Computed values

Q: What does r2SCAN give for substitutional S on the O site in cubic La2O3 (#206)?
A: The distance from the S atom to its nearest neighbour, La (charge -1) is 2.67 Å and the displacement of the S atom from the lattice site (charge -1) is 0.49 Å.

Q: What does r2SCAN give for a C–Bi defect pair (C(Ge)–Bi(Ge)) in diamond-cubic Ge (#227) (at the measured lattice, charge +1, atom: Bi with 1 C at 2.39 Å and 3 Ge at 2.73 Å, part of the defect)?
A: The Bader charge of Bi (ground state) is 0.33 e.

Q: What does r2SCAN+rVV10 give for the reaction Br* + H* → HBr (ligand's removal by adsorbed hydrogen; following HBr → Br* + H*) on bare Al(111) facet (surface cell area 1.10 nm²)?
A: The zero-point correction to the activation barrier (from the start of the path) is -0.10 eV and the zero-point correction to the reaction energy (to the separated products) is 0.01 eV.

Task: estimate the HSE06 on r2SCAN geometries result for a Ga atom (bonded to 5 O; 3.89 Å from the defect) at an O vacancy (charge 0; the missing O was bonded to 3 Ga; nearest metals Ga at 1.4 Å, Ga at 1.5 Å, Ga at 2.8 Å, Ga at 3.2 Å and Ga at 3.3 Å) in Ga2O3 with an amorphous structure (remark: such values missed their lab check; a learned potential made the glass).
Answer: quadrupole coupling C_Q of ⁷¹Ga -7.3 MHz

Task: estimate the RPBE//r2SCAN+rVV10 result for the etch step (*N)2SiF2 + HF(g) + H2O(g) → (*N)SiF3 + *NH + H2O(g) (HF breaking the Si-N back bond, with H2O as the proton's relay; once the site has reacted with 1 HF) on amorphous Si3N4 surface terminated with 4.3 NH2 and 4.3 NH per nm² (site: Si, initial bonds: F 1.59 Å, F 1.60 Å, N 1.71 Å, N 1.73 Å, bond broken: 1.71 Å, cell area: 1.16 nm²) (remark: not checked against measurements; its edge-sharing tetrahedra may be unusually reactive; one patch of a glass that a learned potential made; one site of one small amorphous model; the surface is metastable, as it has a lower form).
Answer: reaction energy (from the separated reactants to the separated products) -0.49 eV and reaction energy (from the separated reactants to the adsorbed products, before desorption) -0.58 eV

Task: estimate the BEEF-vdW on rescaled rev-vdW-DF2 geometries result for Br_Mo defect 1.7 Å beneath the Si-terminated hexagonal MoSi2(10-11) surface (Br moves off-site on relaxation) (remark: the same calculation in rev-vdW-DF2 missed its lab check on pure metals; a host atom moved far off its site; metastable, as a structure with a displaced host atom lies lower; reference state: a host atom moved far off its site).
Answer: segregation energy (from the like site 4.6 Å deep, negative if this site is favored) -4.66 eV

Q: What does DD-PBE0 on r2SCAN geometries give for an extra platinum atom in CH2-bridged organosilicate glass (SiCOH) with a CH2 bridge fraction of 0.25 (q = 0, cell-to-cell mean) (remark: not checked against measurements; the glass is a bond-switching model; a lower path may be missing)?
A: The barrier to migrate 10 Å from its lowest site is 2.02 eV.

Task: estimate the r2SCAN+rVV10 result for one Kr atom in amorphous-phase SnO2 (at one cell's bottleneck, in a ring of 5 Sn and 5 O atoms, centred 1.64 Å from the nearest atom of the undisturbed glass, closest contact Kr to O 2.59 Å) (remark: a learned potential made the glass; bonds of the glass change).
Answer: length of the hop over the barrier 3.7 Å, largest net move of an atom of the glass in the hop over the barrier 0.8 Å, barrier of that single hop from its shallower side (at coarser settings) 0.18 eV and barrier of that single hop from its deeper side (at coarser settings) 3.15 eV

Q: What does harmonic transition-state theory on RPBE//rev-vdW-DF2 give for the reaction Ru(C6H6)(chd)* + O* → Ru(C6H6)* + cyclo[CH(O)CH2CH2CHCHCH]* on Ru(10-11) (chd: 1,3-cyclohexadiene) (remark: the path may rise further; only an estimate, as no saddle converged)?
A: The log10 of the forward rate constant in s⁻¹ (200 °C, per site at unit coverages) is -5.0, the log10 of the forward rate constant in s⁻¹ (300 °C, per site at unit coverages) is -1.7 and the log10 of the forward rate constant in s⁻¹ (400 °C, per site at unit coverages) is 0.5.

Task: estimate the r2SCAN molecular dynamics result for the recoil ejection of N from the surface of bare cubic TaN(100) (cell 0.77 nm², 0 K, highest N in the slab (5 N-Ta bonds to the surface) recoiling with 11.22 eV at 50° from the outward normal, azimuth random and open, single trajectory).
Answer: gain in potential energy (at 74.46 fs) 7.87 eV

Task: estimate the r2SCAN result for a Ga atom (bonded to 4 O; to 5 O without the defect; 3.96 Å from the defect) at an O vacancy holding one H (charge -1; as H on metal; the missing O was bonded to 1 In and 3 Ga; nearest metals Ga at 1.8 Å, Ga at 2.0 Å, In at 2.5 Å, Ga at 2.5 Å and Ga at 3.1 Å) in amorphous 1:4:1 indium-gallium-zinc oxide (remark: such values missed their lab check; a learned potential made the glass; metals trap two of the electrons, and in HSE06 such forms are almost never as stable as charge +1).
Answer: quadrupole coupling C_Q of ⁷¹Ga -16.8 MHz and field-gradient asymmetry η 0.65

Task: estimate the HSE06 at r2SCAN's lattice result for a Be–B defect pair (Be(i)–B(Ga)) in wurtzite GaN (charge 0, C1 but nearly Cs symmetry, local vibrational mode: the highest of 13, mainly a stretch of N-B).
Answer: harmonic wavenumber 1211 cm-1

Q: What does r2SCAN give for an O atom (bonded to 1 Ga and 3 Zn; 2.46 Å from the defect) at an O vacancy (charge +2; the missing O was bonded to 1 Ga and 2 Zn; nearest metals Zn at 1.8 Å, Ga at 1.9 Å, Zn at 2.2 Å, Ga at 3.1 Å and Zn at 3.4 Å) in amorphous ternary oxide containing gallium and zinc in a mole ratio of 1 to 2 (remark: not checked against measurements; a learned potential made the glass; includes a lasting rearrangement of the glass; without the cell's charged background, about 0.2 eV higher per unit of positive charge; with the core hole its sign may differ)?
A: The initial-state O 1s binding-energy shift (relative to its element's mean in the defect-free film) is 0.32 eV and the initial-state O 1s binding-energy shift (relative to the same atom without the defect) is 0.63 eV.

Q: What does DD-r2SCAN give for a vacancy–Sr defect pair (V(O)–Sr(Hf)) in m-HfO2 (3-coordinate O site, mean O–Hf bond length 2.08 Å, spin-only moments 1 μB (charge +1) and 0 μB (charge 0)) (remark: one charge is never the lowest (negative U); such values missed their lab check)?
A: The effective phonon energy (charge +1, along the +1/0 configuration coordinate) is 30 meV, the relaxation energy (charge 0, from the geometry of charge +1) is 1.39 eV, the Huang Rhys factor (charge 0, from the geometry of charge +1) is 38, the effective phonon energy (charge 0, along the +1/0 configuration coordinate) is 32 meV and the emission width at 0 K (electron capture at charge +1) is 0.57 eV.

Task: estimate the r2SCAN result for an O atom (bonded to 1 In and 3 Ga at 1.90 to 2.26 Å) in amorphous ternary oxide containing indium and gallium in a mole ratio of 1 to 2 (pristine structure from quench run 6) (remark: such values missed their lab check; a learned potential made the glass; the sign means little, as η is near 1).
Answer: quadrupole coupling C_Q of ¹⁷O 1.59 MHz and field-gradient asymmetry η 0.90

Task: estimate the r2SCAN result for La migration by the vacancy mechanism in RhAl (Pm-3m) (on Al's site, paired with a vacancy of Al) (remark: this method missed its lab check; an upper bound).
Answer: activation energy of diffusion at a fixed vacancy concentration 1.66 eV

Q: What does optB88-vdW//rev-vdW-DF2 give for the CH3C(CH2)NH2* → CH3C(CH)NH2* + H* step on the (101) face of Al/Cu-terminated θ-CuAl2 (remark: the same calculation in rev-vdW-DF2 missed its lab check)?
A: The activation barrier from the adsorbed reactant is 1.23 eV and the energy of the transition state relative to the gas-phase reactant is 0.25 eV.

Q: What does PBEsol on HSE06 geometries give for a H–Ag defect pair (H(i)–Ag(Si)) in diamond cubic Si (#227) (charge 0, spin 1, about C3v symmetry, nucleus: H with 1 Si at 1.49 Å and 1 Ag at 1.96 Å, part of the defect, 3.16 Å from the atom with the most spin) (remark: not fully relaxed)?
A: The isotropic ¹H hyperfine coupling a is -0.57 MHz, the axial ¹H hyperfine coupling b (A∥ = a + 2b) is 0.59 MHz and the net spin on the atom (in its Voronoi cell) is 0.032 electrons.

Task: estimate the HSE06-D3(BJ)//r2SCAN+rVV10 result for the reaction O-BMe2* + NH3 → O-BMe(NH2)* + CH4 (co-reactant's ligand exchange; following O-H* + BMe3 → O-BMe2* + CH4; the grafted B is bonded to one O of the surface) on OH-terminated α-cristobalite SiO2(101) with 4.9 OH nm⁻² as single silanols (1.63 nm² surface cell) (remark: not checked against measurements).
Answer: adsorption energy before reaction (negative if bound) -1.03 eV, reaction energy (from the separated reactants to the separated products) -1.29 eV, reaction energy (from the separated reactants to the separated products, at the best site found) -1.39 eV, reaction energy (from the separated reactants to the adsorbed products, before desorption) -1.48 eV and desorption energy of the gaseous product 0.20 eV

Q: What does optB88-vdW on rev-vdW-DF2 geometries give for an ordered monolayer of the phosphonic acid C2H7O3P (R-PO(OH)2 → RPO3H* + ½ H2, R = ethyl) on bare (111)-oriented silver surface (molecules packed at 4.63 per nm², 1 to a cell) (remark: this kind of calculation missed its lab check; such changes were mostly too negative; noisy by about 0.05 eV)?
A: The change in work function on coating is -0.80 eV.

Q: What does B2GP-PLYP-D3(BJ)//ωB97X-D3(BJ) give for gaseous Sc(NHMe)3 (name: tris(methylamido)scandium) (remark: not checked against measurements; the ion is at best metastable)?
A: The adiabatic electron affinity is 0.08 eV and the anion vertical detachment energy is 0.42 eV.

Task: estimate the r2SCAN ΔSCF result for an O atom (neighbours Ga at 1.81 Å (which has 4 O), Zn at 1.93 Å (4 O), Zn at 1.95 Å (4 O); 2.73 Å from the defect) at an O vacancy with one H 3.6 Å away (charge -1; as H on metal; the missing O was bonded to 1 Ga and 3 Zn; the metals nearest to the vacant site are Zn at 1.2 Å, Ga at 1.6 Å, Zn at 2.4 Å, Ga at 3.0 Å and Ga at 3.5 Å) in amorphous 1:3:2 indium-gallium-zinc oxide (remark: not checked against measurements; a learned potential made the glass; metals trap two of the electrons, and in HSE06 such forms are almost never as stable as charge +1; without the cell's charged background, about 0.2 eV higher per unit of positive charge).
Answer: core-level O 1s binding-energy shift (relative to its element's mean in the defect-free film) -0.73 eV

Task: estimate the rev-vdW-DF2 result for the formation of Ti(NH2)* and CH3CH(CH3)OH* from Ti(CH3CH(CH3)OH)(NH2)* on TiN(100) terminated by both N and Ti atoms (remark: this method puts whole depositions too far uphill).
Answer: reaction energy (each species adsorbed separately) 0.30 eV

Task: estimate the TASK result for a Ge vacancy near the SiO2/Si0.5Ge0.5(001) interface (Si0.5Ge0.5 strained to Si) (distance into Si0.5Ge0.5 from interface 1: 2.1 Å, first coordination shell of 2 Ge and 2 Si) (remark: one site in one model; shallow levels aren't counted; the defect moves or rebonds away from this site; the carrier is trapped on other atoms nearby; its rebonding leaves an atom further out short of a bond).
Answer: stable charge with the Fermi level at the VBM of Si0.5Ge0.5 -1 e and stable charge with the Fermi level at the CBM of Si0.5Ge0.5 -2 e